Relaxed structures from a DFT study of As on Se's site at the Se core of the 30° Shockley partial in ZnSe (F-43m)

They can include metastable forms and reference structures, such as a clean host or a free molecule. Learned potentials proposed many of the starting structures, and made any amorphous part.

The defect in the dipole's cell (AsSe287Zn288, charge -1), relaxed in r2SCAN:
576
Lattice="21.4935 -19.6491 0.9503 20.2659 19.6491 -1.1305 0 0 16.0278" pbc="T T T"
Se 11.008 9.377 -0.543
Zn 27.241 10.269 -0.517
Se 27.24 12.686 -0.479
Se 15.687 6.107 -0.385
Zn 24.956 6.983 -0.41
Se 17.988 9.385 -0.379
Se 24.939 9.417 -0.427
Zn 13.329 10.176 -0.442
Zn 20.302 10.213 -0.375
Se 13.358 12.657 -0.437
Se 20.317 12.665 -0.352
Zn 15.689 13.46 -0.364
Zn 22.637 13.509 -0.384
Zn 22.72 3.692 -0.268
Se 22.665 6.137 -0.349
Zn 17.993 6.924 -0.348
Se 22.672 15.952 -0.314
Zn 18.081 16.759 -0.269
Se 25.252 -0.418 -0.067
Zn 20.611 0.411 -0.082
Zn 27.493 0.471 -0.09
Zn 13.646 0.332 0.011
Se 23.123 -3.677 0.097
Zn 18.446 -2.862 0.091
Zn 25.428 -2.877 0.123
Se 27.867 -6.939 0.248
Se 16.167 -3.69 0.157
Se 30.207 -3.623 0.232
Se 13.925 -6.975 0.337
Zn 30.189 -6.131 0.323
Zn 11.56 -2.838 0.37
Zn 9.298 -6.141 0.556
Se 9.286 -3.751 0.633
Zn 32.558 -2.916 0.573
Se 37.233 -3.722 0.66
Zn 4.744 -2.837 0.74
Se 39.685 -0.427 0.808
Se 4.791 -0.394 0.855
Se 32.769 -0.418 0.854
Zn 9.359 0.237 0.905
Zn 37.413 0.415 0.857
Zn 2.543 0.429 0.963
Se 37.58 2.862 1.059
Zn 5.123 3.687 1.188
Zn 33.084 3.798 1.204
Se 9.822 2.754 1.329
Se 33.069 6.21 1.273
Zn 30.744 0.673 1.401
Zn 7.524 6.893 1.379
Se 30.755 3.037 1.453
Se 12.167 6.046 1.524
Zn 28.413 7.038 1.462
Se 28.411 9.455 1.474
Zn 26.099 13.534 1.533
Zn 12.153 3.522 1.561
Se 26.133 6.164 1.59
Zn 14.474 6.879 1.604
Se 14.495 9.362 1.568
Se 21.47 9.401 1.626
Zn 16.813 10.182 1.621
Zn 23.777 10.243 1.582
Se 16.842 12.649 1.639
Se 23.782 12.68 1.61
Se 16.954 2.851 1.716
Se 23.901 2.863 1.745
Zn 19.242 3.672 1.742
Zn 26.16 3.733 1.663
Se 19.187 6.127 1.662
Zn 21.487 6.954 1.652
Zn 19.167 13.478 1.656
Se 19.214 15.935 1.726
Zn 21.549 16.78 1.7
Se 21.794 -0.414 1.938
Se 28.712 -0.404 1.939
Zn 17.161 0.4 1.926
Zn 24.067 0.421 1.919
Se 14.914 -0.433 2
Se 24.245 -16.76 2.107
Zn 19.642 -15.944 2.133
Se 19.636 -3.679 2.103
Se 26.642 -3.668 2.148
Zn 21.929 -2.865 2.088
Se 19.704 -13.492 2.209
Se 26.657 -13.487 2.223
Zn 22.031 -12.67 2.187
Se 22.044 -10.21 2.211
Zn 24.366 -9.403 2.224
Se 17.389 -6.947 2.236
Se 24.357 -6.937 2.192
Zn 19.69 -6.127 2.184
Zn 26.676 -6.145 2.235
Zn 14.979 -2.869 2.159
Zn 28.964 -2.893 2.192
Zn 15.128 -12.641 2.295
Se 29.02 -10.256 2.309
Se 15.109 -10.214 2.333
Zn 17.418 -9.385 2.252
Se 31.355 -6.952 2.346
Se 12.731 -3.75 2.333
Zn 31.34 -9.448 2.395
Zn 12.76 -6.153 2.353
Zn 10.465 -9.387 2.489
Se 10.454 -6.976 2.543
Zn 33.692 -6.185 2.511
Se 33.736 -3.7 2.579
Zn 8.166 -2.792 2.619
Se 5.846 -3.693 2.736
Zn 36.092 -2.906 2.667
Se 36.232 -0.437 2.847
Zn 6.051 0.346 2.841
Zn 40.856 0.42 2.823
Zn 33.992 0.463 2.88
Se 1.368 -0.411 2.954
Se 8.27 -0.436 2.964
Zn 36.479 3.717 3.075
Se 6.264 2.841 3.183
Se 34.151 2.888 3.185
Zn 8.671 3.493 3.331
Zn 31.915 7.029 3.296
Se 8.671 6.037 3.389
Zn 29.555 3.834 3.473
Se 29.593 6.238 3.452
Zn 10.987 6.867 3.502
Se 11.005 9.368 3.461
Zn 27.245 10.276 3.488
Se 27.244 12.698 3.526
Se 13.432 2.795 3.617
Se 15.688 6.105 3.619
Zn 24.958 6.988 3.597
Se 17.99 9.385 3.627
Se 24.943 9.423 3.58
Zn 13.327 10.172 3.562
Zn 20.303 10.214 3.631
Se 13.357 12.654 3.569
Zn 15.688 13.458 3.642
Zn 22.641 13.509 3.622
Se 27.337 2.895 3.672
Zn 15.718 3.632 3.692
Zn 22.722 3.695 3.739
Se 22.667 6.14 3.658
Zn 17.995 6.923 3.657
Se 20.32 12.667 3.654
Se 22.676 15.954 3.694
Zn 18.081 16.758 3.737
Se 20.441 2.86 3.76
Se 11.46 -0.524 3.855
Se 18.344 -0.415 3.949
Se 25.253 -0.417 3.94
Zn 20.616 0.413 3.929
Zn 27.494 0.472 3.916
Zn 13.66 0.317 3.985
Se 20.765 -16.774 4.129
Zn 23.108 -15.947 4.109
Se 23.125 -3.676 4.104
Zn 18.452 -2.862 4.101
Zn 25.43 -2.876 4.13
Se 23.172 -13.484 4.189
Zn 18.57 -12.662 4.22
Zn 25.508 -12.676 4.217
Se 18.571 -10.216 4.25
Se 25.528 -10.205 4.234
Zn 20.886 -9.396 4.215
Se 20.866 -6.943 4.189
Zn 16.219 -6.124 4.244
Zn 23.176 -6.135 4.188
Se 16.171 -3.689 4.17
Se 30.206 -3.623 4.239
Se 16.25 -13.493 4.285
Zn 13.95 -9.394 4.35
Zn 27.861 -9.421 4.293
Se 27.865 -6.935 4.252
Zn 30.189 -6.13 4.329
Se 13.928 -6.973 4.352
Zn 11.578 -2.848 4.35
Se 11.633 -10.203 4.476
Zn 9.297 -6.117 4.558
Se 9.279 -3.714 4.624
Zn 32.558 -2.916 4.58
Se 37.233 -3.723 4.667
Zn 4.744 -2.842 4.754
Se 39.685 -0.428 4.814
Se 4.816 -0.394 4.871
Se 32.768 -0.418 4.861
Zn 37.413 0.414 4.864
Zn 2.553 0.427 4.961
Se 37.581 2.862 5.067
Zn 5.121 3.679 5.166
Zn 33.084 3.797 5.21
Se 33.071 6.209 5.281
Zn 30.744 0.674 5.408
Se 9.894 2.771 5.408
Zn 7.514 6.911 5.353
Se 30.755 3.037 5.46
Se 12.183 6.086 5.531
Zn 28.415 7.043 5.468
Se 28.412 9.462 5.48
Zn 26.104 13.533 5.543
Zn 12.204 3.595 5.57
Se 26.135 6.168 5.597
Zn 14.497 6.897 5.61
Se 14.501 9.375 5.575
Se 21.472 9.404 5.633
Zn 16.82 10.189 5.627
Zn 23.78 10.246 5.59
Se 16.845 12.654 5.646
Se 23.787 12.685 5.619
Zn 10.256 0.274 5.728
Se 16.952 2.853 5.723
Zn 19.243 3.672 5.749
Zn 26.161 3.736 5.67
Se 19.187 6.128 5.669
Zn 21.487 6.956 5.659
Zn 19.17 13.481 5.662
Se 19.216 15.937 5.733
Zn 21.55 16.782 5.709
Se 23.903 2.865 5.752
Se 21.798 -0.413 5.947
Se 28.712 -0.403 5.946
Zn 17.152 0.403 5.933
Zn 24.07 0.423 5.927
Se 14.893 -0.428 6.005
Se 24.247 -16.762 6.109
Zn 19.643 -15.944 6.14
Se 19.64 -3.68 6.112
Zn 21.933 -2.865 6.095
Se 19.703 -13.492 6.216
Se 26.656 -13.494 6.217
Zn 22.029 -12.669 6.194
Se 22.044 -10.21 6.219
Zn 24.365 -9.402 6.232
Se 17.394 -6.948 6.243
Se 24.357 -6.936 6.2
Zn 19.694 -6.128 6.191
Zn 26.676 -6.145 6.242
Se 26.643 -3.668 6.155
Zn 14.989 -2.866 6.171
Zn 28.964 -2.892 6.199
Zn 15.129 -12.642 6.302
Se 15.112 -10.215 6.341
Se 29.017 -10.246 6.305
Zn 17.42 -9.387 6.259
Se 12.727 -3.731 6.334
Zn 31.341 -9.45 6.399
Se 31.356 -6.953 6.352
Zn 12.762 -6.145 6.362
Zn 10.465 -9.379 6.493
Se 10.453 -6.962 6.542
Zn 33.692 -6.186 6.517
Se 33.736 -3.701 6.585
Se 5.852 -3.686 6.749
Zn 36.091 -2.907 6.673
Zn 8.18 -2.846 6.655
Zn 40.86 0.42 6.826
Se 8.221 -0.426 6.918
Se 36.23 -0.438 6.852
Zn 5.988 0.447 6.867
Zn 33.99 0.463 6.886
Se 1.376 -0.408 6.954
Zn 36.479 3.716 7.082
Se 6.272 2.894 7.184
Se 34.151 2.887 7.192
Zn 8.673 3.625 7.335
Zn 31.915 7.031 7.301
Se 8.663 6.113 7.381
Zn 29.556 3.835 7.48
Se 29.594 6.24 7.458
Zn 11 6.883 7.52
Se 11.009 9.379 7.47
Zn 27.246 10.278 7.497
Se 27.246 12.702 7.537
Se 13.444 2.83 7.631
Se 15.691 6.114 7.63
Zn 24.958 6.989 7.604
Se 17.992 9.389 7.635
Se 24.944 9.425 7.587
Zn 13.332 10.178 7.571
Zn 20.306 10.217 7.639
Se 13.358 12.658 7.576
Zn 15.69 13.46 7.65
Zn 22.642 13.511 7.632
Se 27.337 2.896 7.679
Zn 15.743 3.648 7.71
Zn 22.723 3.696 7.746
Se 22.668 6.141 7.665
Zn 18 6.929 7.667
Se 20.321 12.669 7.662
Se 22.677 15.956 7.701
Zn 18.081 16.759 7.744
Se 20.442 2.861 7.767
Se 11.463 -0.465 7.908
Se 25.254 -0.417 7.948
Zn 20.613 0.413 7.934
Zn 27.495 0.473 7.924
Se 18.34 -0.415 7.951
Zn 13.7 0.388 7.999
Se 20.768 -16.775 8.135
Zn 23.11 -15.947 8.116
Se 23.126 -3.676 8.113
Zn 18.454 -2.862 8.107
Zn 25.431 -2.876 8.138
Se 23.173 -13.485 8.193
Zn 18.569 -12.662 8.227
Zn 25.511 -12.683 8.219
Se 25.529 -10.21 8.238
Zn 20.886 -9.396 8.223
Se 20.868 -6.943 8.198
Zn 16.221 -6.125 8.249
Zn 23.176 -6.134 8.195
Se 16.173 -3.689 8.177
Se 30.206 -3.623 8.245
Se 16.25 -13.494 8.293
Se 18.572 -10.216 8.258
Zn 27.86 -9.421 8.298
Se 27.866 -6.935 8.258
Zn 30.189 -6.13 8.335
Zn 11.56 -2.856 8.34
Zn 13.951 -9.393 8.354
Se 13.93 -6.97 8.354
Se 11.633 -10.2 8.478
Zn 9.303 -6.128 8.568
Se 9.28 -3.715 8.648
Zn 32.558 -2.916 8.586
Se 37.233 -3.722 8.673
Zn 4.744 -2.838 8.773
Se 39.682 -0.428 8.814
Se 4.818 -0.388 8.876
Se 32.768 -0.418 8.868
Zn 37.41 0.415 8.868
Zn 2.549 0.429 8.968
Zn 9.444 0.31 9.051
Se 37.58 2.862 9.073
Zn 5.119 3.683 9.196
Zn 33.084 3.799 9.217
Se 33.07 6.211 9.286
Zn 30.744 0.675 9.415
Se 9.811 2.793 9.358
Zn 7.507 6.927 9.377
Se 30.755 3.038 9.467
Se 12.165 6.052 9.542
Zn 28.414 7.042 9.475
Se 28.413 9.46 9.486
Zn 12.172 3.537 9.595
Se 26.135 6.167 9.603
Zn 14.478 6.882 9.622
Se 14.495 9.364 9.583
Se 21.472 9.403 9.641
Zn 16.814 10.183 9.635
Zn 23.779 10.244 9.599
Se 23.784 12.683 9.627
Zn 26.101 13.532 9.559
Se 16.957 2.852 9.735
Zn 26.161 3.735 9.677
Se 19.188 6.127 9.677
Zn 21.488 6.955 9.667
Se 16.842 12.65 9.653
Zn 19.167 13.478 9.67
Se 19.213 15.935 9.739
Zn 21.547 16.781 9.719
Se 23.902 2.865 9.759
Zn 19.247 3.672 9.758
Zn 17.144 0.398 9.934
Zn 24.068 0.422 9.933
Se 14.882 -0.42 10.008
Se 21.795 -0.414 9.952
Se 28.713 -0.403 9.953
Se 24.247 -16.761 10.116
Zn 19.643 -15.943 10.146
Se 19.638 -3.679 10.119
Zn 21.931 -2.865 10.103
Se 19.704 -13.492 10.222
Se 26.655 -13.491 10.226
Zn 22.03 -12.669 10.2
Se 22.045 -10.21 10.225
Zn 24.367 -9.403 10.237
Se 24.359 -6.937 10.206
Zn 19.693 -6.127 10.199
Zn 26.677 -6.145 10.249
Se 26.644 -3.668 10.162
Zn 14.972 -2.863 10.168
Zn 28.965 -2.892 10.206
Zn 15.128 -12.641 10.308
Se 15.111 -10.214 10.346
Se 29.015 -10.234 10.315
Zn 17.42 -9.385 10.267
Se 17.392 -6.947 10.251
Se 12.712 -3.717 10.332
Zn 31.342 -9.443 10.409
Se 31.356 -6.948 10.359
Zn 12.761 -6.127 10.358
Zn 10.467 -9.38 10.497
Se 10.458 -6.966 10.546
Zn 33.693 -6.183 10.525
Se 33.736 -3.698 10.592
Zn 36.092 -2.905 10.68
Zn 8.173 -2.838 10.698
Se 5.845 -3.69 10.762
Zn 40.849 0.421 10.827
Se 36.232 -0.436 10.859
Zn 5.983 0.4 10.916
Zn 33.992 0.464 10.893
Se 1.361 -0.41 10.95
Se 8.213 -0.436 10.956
Zn 36.479 3.717 11.089
Se 6.254 2.872 11.202
Se 34.151 2.889 11.199
Zn 31.914 7.031 11.308
Zn 8.646 3.599 11.353
Se 8.657 6.104 11.387
Zn 29.555 3.834 11.486
Se 29.593 6.239 11.464
Zn 10.992 6.88 11.526
Se 11.007 9.378 11.475
Zn 27.243 10.273 11.504
Se 27.244 12.692 11.544
Se 13.433 2.804 11.638
Se 15.687 6.107 11.636
Zn 24.957 6.985 11.611
Se 17.989 9.385 11.641
Se 24.941 9.42 11.594
Zn 13.33 10.177 11.578
Zn 20.302 10.213 11.646
Se 13.358 12.658 11.583
Zn 22.637 13.508 11.641
Se 27.337 2.895 11.686
Zn 15.723 3.637 11.713
Se 22.666 6.138 11.672
Zn 17.994 6.924 11.672
Se 20.317 12.665 11.668
Zn 15.689 13.46 11.656
Se 22.67 15.951 11.709
Se 11.468 -0.527 11.807
Se 20.441 2.859 11.776
Zn 22.722 3.693 11.754
Zn 18.08 16.76 11.751
Zn 20.608 0.411 11.939
Zn 27.494 0.472 11.931
Se 18.335 -0.415 11.954
Se 25.253 -0.419 11.954
Zn 13.645 0.337 12.035
Se 20.765 -16.774 12.141
Zn 23.107 -15.945 12.125
Se 23.125 -3.678 12.119
Zn 18.444 -2.862 12.112
Zn 25.43 -2.877 12.145
Se 23.172 -13.483 12.2
Zn 18.57 -12.662 12.235
Zn 25.508 -12.675 12.228
Se 25.529 -10.204 12.245
Zn 20.887 -9.397 12.23
Se 20.867 -6.943 12.205
Zn 23.177 -6.137 12.203
Se 16.162 -3.685 12.177
Se 16.25 -13.493 12.299
Se 18.572 -10.216 12.264
Zn 27.86 -9.417 12.311
Se 27.866 -6.932 12.267
Zn 16.214 -6.12 12.254
Zn 30.19 -6.128 12.344
Se 30.207 -3.621 12.253
Zn 13.948 -9.389 12.358
Se 13.924 -6.967 12.353
Zn 11.555 -2.828 12.398
Se 11.632 -10.201 12.485
Zn 9.3 -6.128 12.572
Zn 32.559 -2.915 12.594
Se 9.282 -3.734 12.664
Se 37.233 -3.721 12.68
Zn 4.741 -2.842 12.797
Se 39.685 -0.427 12.824
Se 4.768 -0.398 12.889
Se 32.769 -0.417 12.875
Zn 37.413 0.415 12.877
Zn 2.521 0.431 12.97
Se 37.581 2.863 13.08
Zn 9.693 0.292 13.189
Zn 5.109 3.69 13.207
Zn 33.084 3.798 13.224
Se 33.069 6.21 13.293
Zn 30.744 0.674 13.422
Se 9.85 2.838 13.355
Zn 7.511 6.92 13.389
Se 30.755 3.037 13.474
Se 12.178 6.081 13.547
Zn 28.413 7.039 13.482
Se 28.411 9.455 13.494
Zn 12.182 3.576 13.592
Se 26.133 6.164 13.61
Zn 14.489 6.895 13.628
Se 14.5 9.374 13.589
Se 21.467 9.399 13.647
Zn 16.818 10.187 13.642
Zn 23.774 10.239 13.605
Se 23.778 12.675 13.633
Zn 26.094 13.533 13.562
Se 16.95 2.85 13.739
Zn 26.16 3.732 13.684
Se 19.184 6.125 13.683
Zn 21.484 6.951 13.673
Se 16.843 12.653 13.66
Zn 19.167 13.48 13.677
Se 19.211 15.936 13.746
Zn 21.546 16.783 13.725
Se 23.901 2.863 13.766
Zn 19.24 3.67 13.764
Zn 17.142 0.397 13.942
Zn 24.066 0.42 13.939
Se 14.889 -0.427 14.024
Se 21.793 -0.415 13.957
Se 28.712 -0.404 13.96
Se 24.236 -16.76 14.123
Se 19.634 -3.679 14.123
Zn 21.928 -2.866 14.108
Zn 19.644 -15.943 14.155
Se 19.705 -13.492 14.23
Se 26.652 -13.483 14.23
Zn 22.033 -12.67 14.21
Se 22.046 -10.211 14.233
Zn 24.368 -9.404 14.248
Se 24.358 -6.938 14.215
Zn 19.689 -6.127 14.204
Se 26.643 -3.669 14.17
Zn 14.967 -2.865 14.18
Zn 28.964 -2.892 14.214
Zn 15.127 -12.64 14.314
Se 29.016 -10.238 14.324
Zn 17.417 -9.384 14.272
Se 17.388 -6.946 14.254
Zn 26.678 -6.147 14.26
Se 15.108 -10.213 14.351
Zn 31.342 -9.446 14.417
Se 31.356 -6.95 14.366
Zn 12.758 -6.142 14.368
Se 12.72 -3.74 14.354
Zn 10.464 -9.384 14.506
Zn 33.693 -6.184 14.532
Se 10.453 -6.974 14.555
Se 33.737 -3.699 14.599
Zn 36.092 -2.905 14.688
Zn 8.189 -2.742 14.707
Se 5.86 -3.704 14.765
Zn 40.853 0.419 14.842
As 8.228 -0.389 14.894
Se 36.233 -0.436 14.867
Zn 6.042 0.407 14.883
Zn 33.993 0.464 14.901
Se 1.364 -0.408 14.972
Zn 36.479 3.718 15.096
Se 6.243 2.904 15.208
Se 34.151 2.889 15.206
Zn 31.914 7.029 15.316
Zn 8.647 3.581 15.351
Se 8.662 6.097 15.398
Zn 29.555 3.833 15.494
Se 29.592 6.237 15.472
Zn 10.992 6.877 15.535
Se 13.431 2.803 15.636
Se 27.336 2.894 15.693
Zn 15.717 3.635 15.719
Se 20.44 2.858 15.781
Se 11.476 -0.531 15.935
Se 18.34 -0.416 15.961
Zn 23.109 -15.947 16.136
Se 20.765 -16.774 16.15
Se 23.175 -13.484 16.21
Zn 18.569 -12.661 16.241
Zn 25.515 -12.684 16.241
Zn 20.885 -9.396 16.236
Se 20.865 -6.943 16.21
Zn 23.174 -6.136 16.209
Se 16.249 -13.492 16.306
Se 18.57 -10.215 16.27
Se 25.531 -10.21 16.256
Zn 27.864 -9.428 16.323
Zn 16.214 -6.124 16.262
Zn 13.948 -9.395 16.367
Se 11.631 -10.203 16.494
